Simulation summary

With scalar-relativistic r²SCAN, we obtain for an isolated F⁰–Ru⁰ atom pair (lowest state found, E(AB) − E(A) − E(B)) (remark: not checked against measurements) an interaction potential at an internuclear distance of 0.5 Å of 790.5 eV, an interaction potential at an internuclear distance of 0.6 Å of 426.1 eV, an interaction potential at an internuclear distance of 0.7 Å of 233.7 eV, an interaction potential at an internuclear distance of 0.8 Å of 133.4 eV, an interaction potential at an internuclear distance of 0.9 Å of 78.96 eV and an interaction potential at an internuclear distance of 1 Å of 47.13 eV.

Calculations on an isolated slab with 8 metal-atom layers built from bulk P42/nmc ZrO2 in the (100) orientation (orientation given for a 3.6 × 3.6 × 5.2 Å bulk cell, each surface carrying 1 adsorbed H2O per 37 Å²) with r²SCAN+rVV10 (remark: this method missed its lab check; it may have no barrier to the lower form; rough, as the bare film leaves this phase; only metastable) yield a reaction energy per H2O taken up by the bare film (negative if exothermic) of -1.497 eV.

Calculations on the binding of HF to [MoO2F4]²⁻ in water to give [MoOF5(OH)]²⁻ with ωB97M-V/SMD//B3LYP-D4 with 12 explicit outer waters plus a DLPNO-CCSD(T) correction found without them (remark: not checked against measurements, and ωB97M-V/SMD's mean absolute error on binding constants is 1.8 log units) yield a base-10 logarithm of the equilibrium constant at 25 °C of -20.5.

Calculations on the Al(CH3)2Cl adsorbate on Mo(110) with RPBE//rev-vdW-DF2 (remark: the same calculation in rev-vdW-DF2 missed its lab check; some starts fell apart, so it may be short-lived) yield an adsorption energy (negative values indicate binding) of -0.79 eV and an E_f (vs. Al(s), CH4(g), HCl(g), H2(g)) of -0.54 eV.

Calculations on the aqueous cleavage of the Si-Ge bond of SiH2(GeH3)-GeH3 (a cluster model of SiGe) by NH2O⁻ (3 further explicit waters, etchant at 1 mol/L, associative path) with ωB97M-V/SMD//B3LYP-D4 (remark: this method missed its lab check) yield an electronic energy of the entrance-channel complex relative to the separated-reactant asymptote of -29.9 kJ/mol, a ΔE_el (separated reactants → INT1 adduct) of -51.7 kJ/mol, a ΔE(TS2, Si–Ge cleavage) relative to separated reactants of 0.8 kJ/mol, an electronic energy of the bond-cleaved second intermediate (new substituent at the center) measured from the reactants at infinite separation of -42.6 kJ/mol, an electronic energy of the third transition state relative to the separated reactants (Si-O forms and H transfer) of -11.2 kJ/mol and a relative electronic energy of the product complex (separated reactants set to zero) of -111.3 kJ/mol.

With DFT (PBEsol), we obtain for wurtzite Zn0.67Mg0.33O with Li on 8.33% of the cation sites and compensating vacancies on 4.17% of the O sites (stress-free, one quasi-random Zn28Mg16Li4O46 cell, single domain) (remark: not checked against measurements) an elastic constant C11 of 168 GPa, an elastic constant C12 of 97 GPa, an elastic constant C13 of 86 GPa, an elastic constant C33 of 158 GPa and an elastic constant C44 of 36 GPa.

With rev-vdW-DF2//r²SCAN+rVV10, we obtain for the removal of one surface atom as HfBr4(g) on initially adsorbate-free monoclinic HfO2(-111) after uptake of 10.7 HBr per nm² (surface area of 1.31 nm² per cell) (remark: not checked against measurements; a rebuilt layer, which a real surface needn't reach; an upper bound) a minimum removal energy over the sites sampled, any ligands coming from the surface of 2.20 eV.

With ωB97M-V//PBE0-D3(BJ), we obtain for the gas-phase reaction Ru(EtCp)Et(CO)2 + SiH4 → Ru(EtCp)H(CO)2 + SiH3Et (remark: not checked against measurements) a heat of reaction at 298 K (ΔH, negative if exothermic) of -66.4 kJ/mol, a ΔG_rxn at 298 K and 1 bar of -77 kJ/mol, a ΔG_rxn at 500 K and 1 bar of -86 kJ/mol and a ΔG_rxn at 700 K and 1 bar of -95 kJ/mol.

Calculations on WOF4 + CO → WF4 + CO2 (O transfer, gas phase) with CCSD(T)//ωB97X-D3(BJ) (remark: the same calculation in ωB97M-V missed its lab check on transition metals' reaction enthalpies) yield a heat of reaction ΔH at 298 K of 174.6 kJ/mol.

Calculations on the reaction Ru(cymene)(tmm)* → Ru(cyclo[C(C(CH3)2)CHCHC(CH3)CHCH])(tmm)* + H* on Ru(0001) precovered with 5.0 H per nm² (1.59 nm² cell, cymene: p-cymene, tmm: trimethylenemethane) with harmonic transition-state theory on rev-vdW-DF2 (remark: this method missed its lab check on clean surfaces' barriers; the search may have missed a lower arrangement of the layer; any barrier to entering the layer is left out; may be too fast, as any rise to the separated fragments isn't counted) yield a log10 of the reactive sticking probability at 300 °C, assuming no blocking by the layer of 0.0.

Calculations on an O vacancy in amorphous InGaZnO4 of low density (4.75 g/cm³) (168-atom sample no. 8) with r2SCAN meta-GGA (remark: a learned potential made the glass; not checked against measurements; the RPA puts such levels lower in energy; corrected for the glass's own relaxation) yield an E_C − ε(+2/0) with each charge state at its lowest-energy site of -0.15 eV.

With r²SCAN+rVV10, we obtain for polar o-HfO2 with 3.12% of the cations replaced by Mg and 1.56% of the O sites left vacant as compensation (biaxially strained (-2%) (111) film, one Hf31MgO63 special quasi-random supercell, monodomain state, direction 1 the long axis and direction 3 the polar axis, with P measured from fluorite) (remark: not checked against measurements) an elastic constant C44 of 95 GPa, an elastic constant C55 of 99 GPa and an elastic constant C66 of 138 GPa.